Relaxed structures from a DFT study of these cases:
- tetrakis(dimethylamido)hafnium adsorbed on a full inhibitor layer of 1-octanethiol (bound by OctSH + OH* → C8H17S* + H2O; 4.2 per nm²) on amorphous HfO2 with 6.7 OH per nm²
- the reaction [C8H17S]* + Hf(NMe2)4 → NMe2* + [C8H17S]Hf(NMe2)3 (Hf(NMe2)4 = tetrakis(dimethylamido)hafnium) at a full inhibitor layer of 1-octanethiol (bound by OctSH + OH* → C8H17S* + H2O; 4.2 per nm²) on amorphous HfO2 with 6.7 OH per nm²
- the reaction Hf(NMe2)4 → HfC8H24N4(H)* (in which the surface's O-H bond parts, with what it took from the surface in brackets; Hf(NMe2)4 = tetrakis(dimethylamido)hafnium) at a full inhibitor layer of 1-octanethiol (bound by OctSH + OH* → C8H17S* + H2O; 4.2 per nm²) on amorphous HfO2 with 6.7 OH per nm²
- the reaction O-H* + Hf(NMe2)4 → O-Hf(NMe2)3* + HNMe2 (Hf(NMe2)4 = tetrakis(dimethylamido)hafnium) at a full inhibitor layer of 1-octanethiol (bound by OctSH + OH* → C8H17S* + H2O; 4.2 per nm²) on amorphous HfO2 with 6.7 OH per nm²
- tetrakis(dimethylamido)hafnium adsorbed on a full inhibitor layer of 1-octanethiol (bound by OctSH + OH* → C8H17S* + H2O; 4.2 per nm²), less one molecule per cell, on amorphous HfO2 with 6.7 OH per nm²
- the reaction Hf(NMe2)4 → HfC8H24N4(H)* (in which the surface's O-H bond parts, with what it took from the surface in brackets; Hf(NMe2)4 = tetrakis(dimethylamido)hafnium) at a full inhibitor layer of 1-octanethiol (bound by OctSH + OH* → C8H17S* + H2O; 4.2 per nm²), less one molecule per cell, on amorphous HfO2 with 6.7 OH per nm²
- the reaction [C8H17S]* + Hf(NMe2)4 → NMe2* + [C8H17S]Hf(NMe2)3 (Hf(NMe2)4 = tetrakis(dimethylamido)hafnium) at a full inhibitor layer of 1-octanethiol (bound by OctSH + OH* → C8H17S* + H2O; 4.2 per nm²), less one molecule per cell, on amorphous HfO2 with 6.7 OH per nm²
- the reaction O-H* + Hf(NMe2)4 → O-Hf(NMe2)3* + HNMe2 (Hf(NMe2)4 = tetrakis(dimethylamido)hafnium) at a full inhibitor layer of 1-octanethiol (bound by OctSH + OH* → C8H17S* + H2O; 4.2 per nm²), less one molecule per cell, on amorphous HfO2 with 6.7 OH per nm²

They can include metastable forms and reference structures, such as a clean host or a free molecule. Learned potentials proposed many of the starting structures, and made any amorphous part.

A slab (C40H94Hf28O58S5), relaxed in r2SCAN+rVV10 with the first 49 atoms held:
225
Lattice="11.0452 0 0 -0.3012 10.8186 0 0 0 35" pbc="T T F"
H 3.936 6.808 6
O 4.147 7.473 6.655
H 0.503 1.544 7.021
H 2.618 3.776 7.005
O 1.034 0.885 7.479
O 1.971 3.436 7.627
H 6.892 8.544 7.691
O 1.544 9.102 7.87
O 9.528 8.735 8.066
Hf 3.057 7.979 8.209
H 4.377 10.627 8.22
O 2.018 6.307 8.3
O 4.565 9.685 8.312
O 6.901 8.257 8.61
Hf -0.088 9.996 8.559
O 10.165 4.413 8.75
Hf 2.333 1.742 8.914
O 4.261 1.958 8.916
Hf 1.026 4.792 8.981
H 6.879 6.044 8.958
O 9.872 0.572 9.287
O 6.962 5.309 9.578
O 7.571 2.533 9.751
Hf 8.725 8.243 9.782
O 1.72 0.124 9.932
Hf 5.617 9.168 10.042
O 1.548 3.061 10.13
Hf 8.717 4.309 10.109
O 3.958 7.954 10.117
Hf 5.618 2.347 10.356
O 9.403 6.454 10.389
O 10.53 9.066 10.431
O 5.564 0.263 10.567
Hf 8.797 1.012 10.78
O 7.66 9.826 10.836
O 0.983 5.385 10.872
O 5.046 4.194 10.951
O 6.887 7.56 10.973
O 9.74 2.813 11.216
Hf 6.206 5.764 11.69
O 1.466 8.172 11.661
Hf 0.733 10.249 11.7
Hf -0.152 6.857 11.828
Hf 0.517 3.438 11.92
O 7.726 4.499 11.956
O 4.279 2.079 12.061
O 6.846 1.814 12.203
Hf 3.387 7.977 12.179
O 5.192 9.052 12.168
O 9.964 0.166 12.262
O 0.981 1.478 12.339
O 4.17 6.11 12.329
O 10.29 5.014 12.581
O 2.819 10.177 12.558
Hf 5.135 0.298 12.662
Hf 4.006 4.02 12.714
Hf 7.374 8.693 12.743
O 9.395 8.081 12.763
O 2.099 3.837 13.197
O 6.724 6.867 13.458
O 6.672 10.454 13.496
Hf 7.441 3.116 13.623
O 5.694 4.189 13.675
O 0.454 9.892 13.713
O 0.392 6.84 13.879
Hf 10.807 1.069 13.999
O 8.862 1.739 14.236
O 3.012 8.088 14.223
O -0.054 3.145 14.275
O 4.392 0.253 14.586
Hf 10.231 5.126 14.564
Hf 10.164 8.584 14.726
Hf 2.247 10.098 14.742
O 8.258 4.706 14.804
O 7.942 8.739 14.819
H 5.637 5.002 15.021
Hf 7.937 0.124 15.131
O 1.613 1.188 15.067
O 6.57 1.867 15.113
O 3.177 5.112 15.138
Hf 1.87 3.364 15.264
Hf 7.467 6.653 15.353
Hf 1.927 6.795 15.366
O 9.641 10.511 15.374
O 9.476 6.814 15.573
O 3.829 2.841 15.826
O 0.737 5.072 15.814
O 0.916 8.555 15.83
O 5.789 5.469 15.906
Hf 5.03 1.319 16.227
O 6.306 10.634 16.669
H 7.409 3.97 17.003
Hf 4.163 4.778 17.025
O 2.984 6.593 17.144
H 6.261 9.727 17.059
S 3.206 10.19 17.207
H 8.177 1.54 17.313
H 9.364 2.829 17.425
S 6.972 7.652 17.61
H 9.075 8.918 17.578
H 0.937 9.954 17.836
H 1.741 0.834 17.93
C 8.502 2.381 17.938
S 2.075 3.392 17.877
H 3.078 7.223 17.868
C 7.411 3.442 17.954
H 9.829 6.632 18.036
S 5.682 2.85 18.218
H 10.923 4.254 18.179
C 1.717 10.632 18.19
C 8.53 8.31 18.313
H 1.091 5.443 18.639
H 7.584 4.175 18.748
C 0.808 4.394 18.731
H 4.442 7.893 18.74
C 9.431 7.214 18.871
H 9.871 1.236 19.11
H 8.226 8.986 19.117
H 7.511 0.245 19.332
C 8.964 1.834 19.282
S 4.803 5.56 19.321
H 8.817 6.529 19.467
H 0.478 7.334 19.462
H 10.679 8.858 19.518
C 4.337 7.302 19.653
C 10.564 7.789 19.736
C 1.939 10.482 19.683
H 4.32 0.204 19.835
H 9.269 2.676 19.911
H 2.111 9.428 19.927
C 7.946 0.974 20.027
H 3.222 1.558 20.009
H 3.291 7.331 19.986
C 0.641 3.992 20.189
H 0.992 10.756 20.17
C 3.361 0.504 20.276
H 0.533 2.902 20.256
H 7.112 1.596 20.368
H 6.271 7.806 20.413
H 10.736 4.416 20.543
C 5.225 7.952 20.706
H 5.041 9.036 20.679
H 2.72 4.049 20.766
H 9.088 10.429 20.87
H 1.859 5.545 21.033
C 1.761 4.453 21.107
C 8.563 0.247 21.22
C 10.338 7.597 21.232
H 10.259 6.523 21.444
H 9.37 8.033 21.515
H 1.37 7.838 21.738
H 7.517 10.386 21.653
C 3.425 0.352 21.79
H 9.893 1.8 21.934
H 0.415 9.289 21.943
H 3.166 10.103 22.048
H 5.539 0.623 22.06
H 4.622 2.115 22.117
C 5.011 7.451 22.125
C 0.395 8.202 22.09
H 2.49 0.727 22.23
H 5.178 6.369 22.164
C 9.08 1.171 22.317
C 4.606 1.064 22.434
H 3.962 7.612 22.41
H 8.278 1.859 22.616
H 1.462 2.974 22.641
C 1.511 4.068 22.558
H 0.523 4.436 22.869
H 6.968 7.962 22.851
H 5.787 9.246 23.017
C 5.922 8.16 23.117
H 3.55 4.19 23.235
H 10.107 10.578 23.242
H 2.655 5.688 23.391
C 9.58 0.413 23.541
C 2.57 4.6 23.514
C 0.262 7.898 23.576
H 0.314 6.813 23.732
H 10.316 8.21 23.93
H 8.487 10.565 23.903
C 4.575 0.979 23.955
H 2.323 8.303 24.02
H 6.695 1.027 24.289
H 3.677 1.49 24.326
H 10.842 1.99 24.324
H 5.937 2.606 24.311
H 1.258 9.669 24.279
H 4.166 10.746 24.256
C 1.337 8.582 24.412
C 5.804 1.566 24.634
C 5.689 7.768 24.569
C 10.034 1.336 24.662
H 5.783 6.68 24.678
H 4.655 8.012 24.849
H 9.214 1.977 24.995
C 2.276 4.283 24.973
H 2.142 3.2 25.096
H 1.316 4.735 25.255
H 7.678 8.18 25.276
H 6.589 9.55 25.365
H 10.396 0.779 25.529
C 6.647 8.465 25.524
H 4.312 4.29 25.654
H 3.515 5.843 25.78
C 3.362 4.767 25.924
C 1.256 8.234 25.891
H 1.363 7.157 26.044
C 5.719 1.504 26.153
H 0.293 8.534 26.312
H 5.598 0.473 26.495
H 4.86 2.072 26.518
H 2.04 8.732 26.466
H 6.614 1.91 26.629
C 6.381 8.162 26.992
H 6.425 7.079 27.152
H 5.356 8.464 27.24
C 3.038 4.485 27.384
H 2.874 3.416 27.55
H 2.126 5.005 27.688
H 8.389 8.544 27.713
H 7.326 9.947 27.779
C 7.365 8.864 27.919
H 3.842 4.807 28.047
H 7.155 8.655 28.97

A slab (C48H118Hf29N4O58S5), relaxed in r2SCAN+rVV10 with the first 49 atoms held:
262
Lattice="11.0452 0 0 -0.3012 10.8186 0 0 0 40" pbc="T T F"
H 3.936 6.808 6
O 4.147 7.473 6.655
H 0.503 1.544 7.021
H 2.618 3.776 7.005
O 1.034 0.885 7.479
O 1.971 3.436 7.627
H 6.892 8.544 7.691
O 1.544 9.102 7.87
O 9.528 8.735 8.066
Hf 3.057 7.979 8.209
H 4.377 10.627 8.22
O 2.018 6.307 8.3
O 4.565 9.685 8.312
O 6.901 8.257 8.61
Hf -0.088 9.996 8.559
O 10.165 4.413 8.75
Hf 2.333 1.742 8.914
O 4.261 1.958 8.916
Hf 1.026 4.792 8.981
H 6.879 6.044 8.958
O 9.872 0.572 9.287
O 6.962 5.309 9.578
O 7.571 2.533 9.751
Hf 8.725 8.243 9.782
O 1.72 0.124 9.932
Hf 5.617 9.168 10.042
O 1.548 3.061 10.13
Hf 8.717 4.309 10.109
O 3.958 7.954 10.117
Hf 5.618 2.347 10.356
O 9.403 6.454 10.389
O 10.53 9.066 10.431
O 5.564 0.263 10.567
Hf 8.797 1.012 10.78
O 7.66 9.826 10.836
O 0.983 5.385 10.872
O 5.046 4.194 10.951
O 6.887 7.56 10.973
O 9.74 2.813 11.216
Hf 6.206 5.764 11.69
O 1.466 8.172 11.661
Hf 0.733 10.249 11.7
Hf -0.152 6.857 11.828
Hf 0.517 3.438 11.92
O 7.726 4.499 11.956
O 4.279 2.079 12.061
O 6.846 1.814 12.203
Hf 3.387 7.977 12.179
O 5.192 9.052 12.168
O 10.007 0.148 12.242
O 4.153 6.11 12.339
O 0.998 1.476 12.36
O 2.863 10.216 12.543
O 10.294 4.995 12.56
Hf 5.183 0.328 12.671
Hf 3.979 4.024 12.704
O 9.372 8.062 12.747
Hf 7.375 8.688 12.745
O 2.083 3.796 13.236
O 6.701 6.862 13.456
O 6.686 10.45 13.513
Hf 7.402 3.073 13.69
O 5.653 4.148 13.689
O 0.381 6.857 13.84
O 0.491 9.88 13.754
Hf 10.814 1.059 14.003
O 8.865 1.707 14.151
O 2.946 8.131 14.194
O -0.062 3.129 14.36
Hf 10.237 5.119 14.524
O 4.426 0.423 14.612
Hf 2.35 10.254 14.622
O 8.257 4.685 14.736
Hf 10.153 8.543 14.739
O 7.94 8.715 14.827
H 5.702 4.906 14.979
O 1.653 1.231 15.086
O 3.274 4.947 15.141
Hf 7.932 0.152 15.151
O 6.615 1.87 15.247
Hf 1.898 3.389 15.333
Hf 7.46 6.647 15.327
Hf 1.946 6.867 15.405
O 9.643 10.507 15.373
O 9.438 6.754 15.574
O 0.814 5.123 15.674
O 5.873 5.367 15.879
O 0.669 8.244 15.989
O 3.789 2.771 16.325
H 9.416 2.342 16.424
Hf 5.041 1.184 16.546
H 7.855 3.946 16.746
O 6.292 10.518 16.655
Hf 4.272 4.702 16.982
O 3.357 6.643 16.983
H 6.257 9.565 16.962
S 3.039 9.756 16.994
H 0.715 10.356 17.041
C 8.997 2.23 17.43
H 8.436 1.282 17.466
H 3.646 7.411 17.497
S 6.734 7.655 17.54
H 0.015 5.444 17.629
C 8.018 3.394 17.666
C 1.491 10.373 17.805
S 1.906 4.04 18.028
H 1.99 0.593 18.063
H 10.886 1.429 18.074
H 1.397 6.396 18.147
S 6.377 2.821 18.216
H 8.323 9.376 18.251
C 10.141 2.149 18.43
H 10.652 3.112 18.441
H 8.418 4.087 18.409
C 0.819 5.494 18.358
H 9.004 7.748 18.394
N 4.536 0.894 18.636
C 8.104 8.347 18.559
H 0.885 8.538 18.771
H 5.007 9.766 18.803
C 0.98 9.599 19.021
H -0.048 9.959 19.177
H 2.743 1.853 19.275
C 5.048 10.732 19.319
H 6.415 0.202 19.378
H 4.104 2.847 19.426
S 5.085 5.318 19.351
C 3.815 1.763 19.495
C 0.212 5.579 19.744
H 10.362 6.21 19.659
H 4.978 7.672 19.711
H 9.329 0.76 19.841
C 9.69 1.797 19.834
H 10.891 4.594 20.028
H 7.833 5.08 19.994
H 3.403 6.928 20.029
C 7.641 8.279 20.01
H 8.82 2.416 20.084
H 6.761 8.918 20.125
C 4.476 6.825 20.186
H 7.294 7.26 20.195
H 2.439 0.033 20.29
H 2.667 9.197 20.331
C 1.77 9.827 20.31
H 4.701 10.565 20.345
H 3.885 1.445 20.544
H 1.346 7.17 20.63
H 0.542 1.313 20.76
H 0.121 2.997 20.842
H 2.569 3.563 20.762
C 10.743 1.992 20.925
H 9.184 4.386 20.924
H 2.031 5.584 20.889
C 1.088 6.131 20.854
H 9.608 8.121 20.89
Hf 5.683 3.211 20.996
C 8.224 4.907 20.999
H 8.911 9.723 20.994
C 8.668 8.657 21.068
H 7.869 1.079 21.242
H 8.436 5.888 21.435
H 0.016 10.16 21.523
C 0.989 9.67 21.619
H 6.601 10.475 21.602
H 5.9 6.465 21.735
C 4.83 6.682 21.655
C 2.723 3.382 21.827
N 7.298 4.139 21.797
H 0.768 8.622 21.83
C 7.164 0.663 21.952
H 2.374 2.364 22.047
H 4.332 5.785 22.027
N 5.989 1.483 22.072
N 4.102 3.569 22.218
C 0.388 6.035 22.207
H 10.53 6.657 22.203
C 10.148 1.81 22.32
H 9.181 2.315 22.341
H 0.022 5.009 22.327
H 5.005 8.747 22.261
H 2.063 4.055 22.38
H 2.197 0.541 22.531
H 9.926 0.75 22.481
H 3.421 8.039 22.537
C 8.144 8.348 22.471
H 7.991 7.268 22.573
C 4.494 7.832 22.58
H 7.15 8.789 22.586
H 2.771 9.888 22.793
C 1.762 10.3 22.773
H 4.691 10.612 22.816
H 7.676 0.544 22.921
C 5.123 0.859 23.039
H 4.141 1.316 23.06
C 7.684 4.165 23.194
H 0.142 3.387 23.334
H 8.776 4.17 23.303
H 2.21 5.876 23.335
C 1.248 6.393 23.41
H 1.492 7.459 23.392
H 0.902 1.834 23.502
C 10.976 2.325 23.485
H 10.031 8.404 23.514
C 9.023 8.822 23.614
H 9.142 9.909 23.554
H 7.295 3.288 23.718
C 4.2 3.744 23.652
H 7.309 5.067 23.704
H 5.238 3.79 23.981
H 3.708 4.672 23.972
H 5.963 7.215 24.02
C 4.894 7.456 24.004
H 5.551 0.91 24.056
H 3.709 2.928 24.202
C 1.165 10.192 24.17
H 0.121 10.516 24.16
H 4.38 6.526 24.268
H 1.142 9.143 24.488
C 0.594 6.048 24.742
C 10.285 2.14 24.829
H 0.335 4.982 24.758
H 10.689 6.587 24.838
H 9.36 2.716 24.886
H 5.144 9.411 24.884
H 10.023 1.092 24.996
H 2.177 1.25 24.958
H 8.317 7.373 25.044
C 8.451 8.462 24.979
H 3.531 8.743 25.043
C 4.594 8.482 25.081
H 7.447 8.895 25.071
C 2.233 0.186 25.212
H 2.995 10.749 25.166
H 10.926 2.456 25.656
H 2.422 5.8 25.835
C 1.483 6.357 25.939
H 1.762 7.417 25.923
H 10.315 8.513 26.051
C 9.309 8.936 26.143
H 9.436 10.021 26.073
H 5.975 7.627 26.496
C 4.933 7.971 26.476
C 1.415 10.796 26.629
H 0.676 0.295 26.72
H 4.32 7.086 26.69
H 1.456 9.739 26.91
H 0.568 4.958 27.319
C 0.83 6.018 27.272
H 2.303 0.539 27.357
H -0.089 6.591 27.414
H 5.367 9.87 27.382
C 8.72 8.584 27.501
H 3.693 9.38 27.517
H 8.566 7.505 27.596
C 4.72 9.005 27.572
H 7.749 9.066 27.64
H 1.492 6.236 28.112
H 9.37 8.902 28.318
C 4.987 8.452 28.965
H 6.012 8.083 29.052
H 4.319 7.615 29.185
H 4.838 9.208 29.737

A slab (C34H83Hf28NO58S4), relaxed in r2SCAN+rVV10 with the first 49 atoms held:
208
Lattice="11.0452 0 0 -0.3012 10.8186 0 0 0 40" pbc="T T F"
H 3.936 6.808 6
O 4.147 7.473 6.655
H 0.503 1.544 7.021
H 2.618 3.776 7.005
O 1.034 0.885 7.479
O 1.971 3.436 7.627
H 6.892 8.544 7.691
O 1.544 9.102 7.87
O 9.528 8.735 8.066
Hf 3.057 7.979 8.209
H 4.377 10.627 8.22
O 2.018 6.307 8.3
O 4.565 9.685 8.312
O 6.901 8.257 8.61
Hf -0.088 9.996 8.559
O 10.165 4.413 8.75
Hf 2.333 1.742 8.914
O 4.261 1.958 8.916
Hf 1.026 4.792 8.981
H 6.879 6.044 8.958
O 9.872 0.572 9.287
O 6.962 5.309 9.578
O 7.571 2.533 9.751
Hf 8.725 8.243 9.782
O 1.72 0.124 9.932
Hf 5.617 9.168 10.042
O 1.548 3.061 10.13
Hf 8.717 4.309 10.109
O 3.958 7.954 10.117
Hf 5.618 2.347 10.356
O 9.403 6.454 10.389
O 10.53 9.066 10.431
O 5.564 0.263 10.567
Hf 8.797 1.012 10.78
O 7.66 9.826 10.836
O 0.983 5.385 10.872
O 5.046 4.194 10.951
O 6.887 7.56 10.973
O 9.74 2.813 11.216
Hf 6.206 5.764 11.69
O 1.466 8.172 11.661
Hf 0.733 10.249 11.7
Hf -0.152 6.857 11.828
Hf 0.517 3.438 11.92
O 7.726 4.499 11.956
O 4.279 2.079 12.061
O 6.846 1.814 12.203
Hf 3.387 7.977 12.179
O 5.192 9.052 12.168
O 9.957 0.159 12.267
O 0.974 1.471 12.339
O 4.168 6.11 12.331
O 10.291 5.015 12.579
O 2.825 10.181 12.574
Hf 5.134 0.304 12.676
Hf 3.996 4.026 12.713
Hf 7.377 8.694 12.74
O 9.396 8.074 12.77
O 2.092 3.811 13.187
O 6.725 6.867 13.455
O 6.669 10.446 13.501
Hf 7.439 3.109 13.625
O 5.69 4.181 13.673
O 0.46 9.884 13.715
O 0.399 6.846 13.877
Hf 10.805 1.058 14.001
O 3.03 8.082 14.223
O 8.862 1.732 14.255
O -0.067 3.142 14.282
O 4.4 0.271 14.614
Hf 10.234 5.137 14.558
Hf 10.178 8.574 14.73
Hf 2.26 10.103 14.747
O 8.258 4.715 14.787
O 7.94 8.736 14.82
H 5.654 5.011 14.972
Hf 7.934 0.126 15.131
O 1.603 1.168 15.066
O 6.554 1.844 15.073
O 3.196 5.05 15.098
Hf 1.847 3.352 15.263
Hf 7.465 6.664 15.344
Hf 1.971 6.784 15.374
O 9.64 10.501 15.375
O 9.477 6.812 15.59
O 0.76 5.092 15.782
O 0.936 8.53 15.831
O 3.756 2.783 15.901
O 5.793 5.474 15.866
Hf 5.053 1.338 16.283
O 6.382 10.732 16.771
H 7.525 3.789 16.868
Hf 4.23 4.662 16.959
O 3.107 6.563 17.112
H 6.295 9.817 17.137
S 3.215 10.15 17.241
N 5.742 2.976 17.626
S 6.885 7.672 17.586
C 7.153 3.33 17.782
H 3.289 7.226 17.787
H 0.953 9.802 17.821
S 1.938 3.423 17.871
H 9.291 7.817 17.89
H 1.668 0.701 17.969
H 7.754 2.43 17.985
H 10.722 4.156 17.989
H 8.54 9.413 18.026
C 1.686 10.506 18.22
H 0.779 5.491 18.3
C 8.435 8.357 18.299
C 0.571 4.447 18.543
H 4.317 1.724 18.567
H 7.296 4.031 18.613
C 5.305 2.171 18.769
H 6.014 1.359 18.992
S 4.843 5.239 19.301
H 4.765 7.653 19.291
H 5.149 2.754 19.684
C 1.823 10.345 19.727
C 8.376 8.203 19.81
H 2.861 1.523 19.941
C 0.347 4.279 20.038
C 4.415 6.875 19.977
H 8.236 7.142 20.047
H 2.136 9.324 19.978
H 3.331 6.959 20.101
H 0.81 10.46 20.129
H 4.079 0.279 20.221
H 10.496 8.176 20.215
H 7.483 8.717 20.185
H 9.777 9.779 20.23
H 0.312 3.214 20.296
H 10.398 4.686 20.266
C 3.032 0.545 20.404
C 9.605 8.737 20.528
H 1.432 6.043 20.554
H 2.378 4.575 20.701
C 1.383 4.997 20.887
H 6.186 6.826 21.161
C 5.119 7.01 21.318
H 5.336 9.159 21.383
C 2.81 0.7 21.901
H 3.778 2.627 21.974
H 4.771 6.21 21.979
C 4.946 8.351 22.017
C 9.453 8.671 22.043
H 1.786 1.055 22.076
H 3.881 8.569 22.17
H 9.224 7.64 22.343
H 8.579 9.27 22.332
H 4.812 1.283 22.422
C 1.067 4.98 22.376
H -0.082 10.151 22.424
H 2.584 10.547 22.406
C 3.795 1.68 22.531
H 0.093 5.458 22.546
H 0.479 8.502 22.615
H 0.964 3.944 22.723
H 2.315 6.685 22.782
C 10.671 9.167 22.808
H 3.077 5.143 23.109
C 2.13 5.688 23.205
H 6.706 8.009 23.193
C 5.673 8.34 23.356
H 6.217 10.418 23.48
C 3.518 1.949 24.005
H 5.215 7.577 23.998
H 2.528 2.413 24.112
H 4.648 3.777 24.128
C 5.697 9.67 24.093
H 4.673 10.043 24.225
C 10.432 9.277 24.307
H 3.461 0.994 24.544
H 9.598 9.969 24.485
H 5.547 2.344 24.575
H 0.966 10.695 24.628
C 4.569 2.828 24.671
C 1.776 5.832 24.678
H 10.108 8.306 24.705
H 0.851 6.417 24.775
H 1.423 9.035 24.95
H 1.553 4.843 25.1
H 3.106 7.474 25.057
C 0.61 9.76 25.076
H 7.364 9.092 25.321
H 3.798 5.904 25.401
H 7.452 0.743 25.543
C 2.879 6.494 25.494
C 6.379 9.559 25.451
C 4.267 3.095 26.139
H 5.804 8.874 26.087
C 6.853 0.071 26.17
H 5.875 0.553 26.279
H 3.317 3.624 26.253
H 5.044 3.699 26.611
C 0.329 9.977 26.556
H 4.188 2.158 26.697
H 10.624 10.759 26.698
C 2.517 6.66 26.962
H -0.057 9.066 27.021
H 1.628 7.284 27.075
H 1.228 10.274 27.101
H 2.302 5.693 27.425
H 8.192 10.273 27.443
H 3.326 7.127 27.527
C 7.208 10.739 27.535
H 7.642 0.884 28.031
H 6.606 10.106 28.191

A molecule (C14H35HfN3S), relaxed in r2SCAN+rVV10:
54
C14H35HfN3S
C 3.284 -3.085 1.772
C 2.909 -2.894 0.308
C 2.838 -1.427 -0.093
C 2.422 -1.202 -1.54
C 2.16 0.269 -1.832
C 1.736 0.573 -3.266
C 0.41 -0.041 -3.718
C -0.811 0.39 -2.9
S -1.244 -0.79 -1.549
H 3.329 -4.141 2.044
H 2.553 -2.604 2.427
H 4.258 -2.642 1.989
H 3.632 -3.411 -0.332
H 1.939 -3.362 0.11
H 3.806 -0.946 0.096
H 2.121 -0.913 0.56
H 1.512 -1.777 -1.737
H 3.196 -1.588 -2.215
H 3.065 0.847 -1.605
H 1.389 0.62 -1.137
H 1.667 1.66 -3.389
H 2.523 0.24 -3.952
H 0.241 0.263 -4.757
H 0.469 -1.132 -3.727
H -1.695 0.438 -3.536
H -0.653 1.392 -2.492
Hf -1.541 0.516 0.514
C 1.111 1.659 1.855
N 0.024 1.736 0.906
C 0.143 2.887 0.032
H 1.147 2.55 2.497
H 0.994 0.787 2.502
H 2.084 1.578 1.35
H 1.067 2.859 -0.565
H 0.14 3.829 0.599
H -0.699 2.935 -0.671
C -3.463 3.021 0.725
N -3.23 1.621 0.451
C -4.436 0.939 0.017
H -3.827 3.554 -0.165
H -2.545 3.506 1.061
H -4.218 3.153 1.513
H -4.846 1.382 -0.902
H -4.231 -0.115 -0.197
H -5.221 0.979 0.787
C -2.857 -1.279 2.768
N -1.752 -0.908 1.914
C -0.597 -1.77 2.089
H -3.703 -0.609 2.605
H -3.189 -2.308 2.571
H -2.581 -1.222 3.83
H -0.84 -2.82 1.878
H 0.207 -1.487 1.397
H -0.194 -1.713 3.11
